Calculated properties

Task: estimate the r2SCAN result for Mo3Ti2 (C2/m).
Answer: minimum nearest-neighbour distance 2.664 angstrom

Q: What does HSE06 give for Zn2CdMgSe4 (Cm)?
A: The minimum nearest-neighbour distance is 2.466 angstrom.

Q: What does r2SCAN give for La2Ni2Ga (C2/c)?
A: The minimum nearest-neighbour distance is 2.578 angstrom.

Q: What does r2SCAN give for ZrCu2Te3 (C2/m)?
A: The minimum nearest-neighbour distance is 2.578 angstrom.

Task: estimate the r2SCAN result for Sc4YN5 (C2/m).
Answer: minimum nearest-neighbour distance 2.202 angstrom

Task: estimate the r2SCAN result for CuGeSiP3 (Cm).
Answer: minimum nearest-neighbour distance 2.212 angstrom

Q: What does HSE06 give for RbHgBr3 (C2/m)?
A: The minimum nearest-neighbour distance is 2.566 angstrom.

Task: estimate the r2SCAN result for Cs2Ge3Te5 (C2/m).
Answer: minimum nearest-neighbour distance 2.647 angstrom